Task: estimate the r2SCAN result for an O atom (bonded to 2 Ga and 1 Zn; 2.90 Å from the defect) at interstitial H (charge +1; as a hydroxyl; nearest metals Ga at 2.2 Å, Ga at 2.5 Å, Ga at 2.7 Å, In at 2.8 Å and Ga at 3.3 Å) in amorphous 2:2:1 indium-gallium-zinc oxide (remark: such values missed their lab check; a learned potential made the glass).
Answer: oxygen-17 quadrupolar coupling C_Q 5.56 MHz and η (EFG) 0.72

Task: estimate the r2SCAN result for an O atom (bonded to 2 In, 1 Ga and 1 Zn at 1.96 to 2.23 Å) in amorphous InGaZnO4 (defect-free, quenched sample 2) (remark: such values missed their lab check; a learned potential made the glass).
Answer: oxygen-17 quadrupolar coupling C_Q 2.19 MHz and η (EFG) 0.54

Task: estimate the PBE0-D3(BJ)//ωB97X-D3(BJ) result for CrO⁻ formation by electron attachment to gas-phase CrO2 with loss of a neutral oxygen atom (remark: not checked against measurements; a ground state's spin is unsure).
Answer: thermodynamic energy threshold E_thr at 0 K 3.78 eV

Q: What does r2SCAN ΔSCF on r2SCAN+rVV10 geometries give for an O atom (in ClMoO2; bonded to Mo, and to Hf of the surface) of the adsorbed product of the step O-H* + MoO2Cl2 → O-MoO2Cl* + HCl on OH-terminated m-HfO2(001) (7.6 bridging OH nm⁻²) (coverage 0.95 × 10¹⁴ cm⁻²) (remark: not checked against measurements; the product may have lower forms)?
A: The O 1s binding energy minus that of O bonded to Mo in gaseous MoO2Cl2 is -2.34 eV, the initial-state contribution to the O 1s core-level shift relative to O bonded to Mo in gas-phase MoO2Cl2 is -0.89 eV and the screening term in ΔEB(O 1s) relative to Mo-bound O in MoO2Cl2(g) is -1.45 eV.